First-principles data

Sm$_{2}$W$_{3}$Si$_{4}$(1 1 0) surface (P2$_{1}$/c) by r²SCAN => work function 2.7 eV
FePd2Pt2 (C2/m) by r²SCAN => mean energy of a set of vacancies 1.24 eV
Ca$_{24}$Ru$_{5}$VO$_{36}$ (P$\bar{3}$) by r²SCAN => bulk modulus 120 GPa
Fe3AlC (R-3m) by r²SCAN => density 6.18 g/cm³, energy above competing phases 118 meV/atom, cohesive energy 5.07 eV/atom, states at Fermi level 0.64 per eV per atom
ScPdSn (P$\bar{6}$2c) by r²SCAN => volume 19 Å³ per atom
Zn$_{8}$Ge$_{4}$Si$_{4}$AsP$_{15}$(2 $\bar{1}$ 0) surface (P1) by r²SCAN => surface energy 0.9 J/m²
Cu$_{7}$Ag (Fm$\bar{3}$m), compare: elements by LDA => volume in LDA 11.61 Å³ per atom, formation energy in LDA 0.062 eV per atom
GdCo$_{2}$B$_{2}$ (I4/mmm) by r²SCAN => volume 12 Å³ per atom
PbBiO(AsO$_{4}$) (C2/m), (1 1 $\bar{1}$) facet by r²SCAN => ionization energy 5.2 eV
SrFe$_{2}$(PO$_{4}$)$_{2}$ (P2$_{1}$/c) by r2SCAN+U => density 4.03 g/cm³, energy above competing phases -4 meV/atom
FeCo6Ge (P-6m2), (0001) surface by r²SCAN => surface energy 1.8 J/m²
Sb3O4F (P21/c) by HSE06 => calculated band gap 2.7 eV
6-MnP$_{4}$ by r²SCAN => magnetic moment 0.0 μB per atom
orthorhombic KSCN, point defect O$_{N}$ by the study of a defect in HSE06 (in r2SCAN+rVV10's lattice) => defect's acceptor level by HSE06, above the valence-band top 3.56 eV, defect's deepest level by HSE06, from the nearer band edge 2.47 eV, dopant donor level below the conduction-band bottom, by HSE06 2.80 eV
Y$_{12}$Sn$_{5}$S$_{28}$(0 1 1) surface (P1) by r2SCAN+rVV10 => surface energy 0.7 J/m²
MgHf3N (Cmcm) by r²SCAN => surface energy of the lowest termination of the easiest face at the N-rich limit 1.19 J/m², work function of the lowest termination of the easiest face at the N-rich limit 3.33 eV
GdCu$_{6}$O$_{8}$I (Fm$\bar{3}$m) by r2SCAN+U => formation energy -1.2 eV per atom
BiSbTe$_{2}$ (P3m1), point defect V$_{Te}$[0], Te-rich chemical potentials by r2SCAN+rVV10 => formation energy 1.5 eV
WB$_{4}$(10$\bar{1}$1) surface (P6$_{3}$/mmc) by r²SCAN => work function 5.1 eV
TaMn (Pm$\bar{3}$m) by r²SCAN => volume 14 Å³ per atom
Tl$_{4}$ThTe$_{4}$(0 0 1) surface (C2/m) by r²SCAN => surface energy 0.1 J/m²
InAl3As4 (P-43m) by G0W0 from r2SCAN, before the exciton => calculated band gap by G0W0, before the exciton 2.45 eV
stibioclaudetite (SbAsO$_{3}$) by HSE06+D3 => formation energy -1.3 eV per atom
Sc$_{2}$PdAg(2 1 1) surface (Fm$\bar{3}$m) by r²SCAN => work function 3.4 eV
Ca$_{2}$Pd$_{3}$Ge(0001) surface (R$\bar{3}$m) by r2SCAN+rVV10 => surface energy 1.2 J/m²
BaSn$_{2}$O$_{5}$ (Cmce) by HSE06 => calculated least direct gap 3.33 eV, density 6.49 g/cm³, energy above competing phases 106 meV/atom
Li$_{3}$TcN$_{3}$ (P2$_{1}$/c), point defect H$_{i}$ by the study of a defect (r2SCAN, against HSE06's band edges) => defect's formation energy in mid-gap, under the growth that favours it 0.71 eV, formation energy of interstitial H⁺ at the valence-band top -0.44 eV
Cd$_{5}$TeSe$_{4}$ (P3m1), point defect H$_{i}$ by r2SCAN+rVV10 => volume that one added H atom takes up 20.6 Å³, change of the cell's net moment with one H atom added 0.00 μB
BaScF$_{5}$ (C2/c) by DD-r2SCANH with spin-orbit coupling => calculated band gap 11.3 eV
CuCd4Se5 (I-4m2) by r2SCAN+rVV10 => volume 27 Å³ per atom
NiTeO3 (Pnma) by HSE06 => formation energy -1.1 eV per atom
ScTi$_{2}$N$_{2}$ (C2/m) by r²SCAN => bulk modulus 185 GPa